tetragonal AuGa₂Pd₂(100) surface [P4/mbm, #127] (10.7 Å slab) was studied in HSE06, where its work function Φ equals 4.84 eV.

A (100) film of AgNi₂Sn (approximately 9 Å in thickness, {0001}-oriented in the parent hexagonal frame, antimony in place of the outermost tin) was studied in PBEsol, where its work function Φ equals 4.59 eV.

Within r2SCAN, a sheet of rhombohedral CrSe₈V₃ [R3̄m, #166] (1L nanosheet) is found to have a work function Φ of 5.54 eV.

orthorhombic Ir₂SiZr(001) surface [Cmcm, #63] (10.3 Å slab) was studied in vdW-DF, where its work function Φ equals 3.62 eV.

trigonal Cu₅Ni(112̄0) surface [P3̄m1, #164] (5.0 Å slab) was studied in WC, where its work function Φ equals 4.39 eV.

monoclinic Au₈InSn₂(100) surface [C2/m, #12] (22.1 Å slab) was studied in HSE06, where its work function Φ equals 4.53 eV.

Within r2SCAN, Pt(311) surface (9.5 Å slab) is found to have a work function Φ of 5.60 eV. In experiments on Pt (Fm-3m), the work function is 5.36 eV (average over surfaces).

rhombohedral Co₂Ni₃Pt₂(112̄0) surface [R3̄m, #166] (6.5 Å slab) was studied in r2SCAN, where its work function Φ equals 4.67 eV.

Within LDA, a (11-20) film of As₂BeK₂Rb₂ (film thickness ~8 Å, plane indexed on the ordered lattice, Zn replacing the outermost Be atoms) is found to have a work function Φ of 2.95 eV.

Within HSE06, the (100) surface of Ag4In5 [C2/m] (10.0 Å film) (remark: doubtful) is found to have a work function Φ of 4.13 eV.

A (110) film of Ti₃W₂Zn (≈9 Å thick, Ti → V substitution at the outermost Ti sites) was studied in BLYP, where its work function Φ equals 3.88 eV.

The (10-10) surface of ScRh4Ga3 [R-3m] (6.2 Å film) was studied in HSEsol, where its work function Φ equals 4.23 eV.

A (100) film of CaIn₂Pd₄ (film thickness ~12 Å, plane indexed on the ordered lattice, Ba replacing the outermost Ca atoms) was studied in LDA, where its work function Φ equals 3.58 eV.

hexagonal CrN₂(112̄0) surface [P6̄m2, #187] (9.4 Å slab) was studied in PBEsol, where its work function Φ equals 3.49 eV.

Within HSE06, rhombohedral RhSr₂Zn(112̄0) surface [R3m, #160] (8.6 Å slab) is found to have a work function Φ of 2.64 eV.

Within rev-vdW-DF2, cubic CuMoTi₂(110) surface [Fm3̄m, #225] (8.7 Å slab) is found to have a work function Φ of 4.55 eV.